{"formula": "rock salt AlN with Sc on 33.3% of the cation sites", "case": "stress-free, one quasi-random Al32Sc16N48 cell", "xc": "r2SCAN", "remark": "the same calculation in r2SCAN+rVV10 missed its lab check", "energy relative to the wurtzite phase [meV per formula unit]": 94.4}
{"formula": "isolated Ta atom on defective free-standing ML 1T-HfSe₂ (one V_Se, upper Se sublayer)", "case": "relaxed adsorption geometry, approach from above, periodic sheet of 47 atoms", "xc": "HSE06+rVV10 on r2SCAN+rVV10 geometries", "highest filled level relative to the vacuum (on the atom's side) [eV]": -5.31, "lowest empty level relative to the vacuum (on the atom's side) [eV]": -4.56}
{"formula": "Ge", "case": "platinum on a lattice site", "xc": "r2SCAN", "distance from the Pt atom to its nearest neighbour, Ge (charge 0) [Å]": 2.37, "displacement of the Pt atom from the lattice site (charge 0) [Å]": 0.17}
{"formula": "CH3C(O)CHCCHC adsorbed on Ir(111)", "xc": "r2SCAN+rVV10//rev-vdW-DF2", "remark": "the same calculation in rev-vdW-DF2 missed its lab check", "formation energy (against CH4(g), H2O(g) and H2(g)) [eV]": 6.04}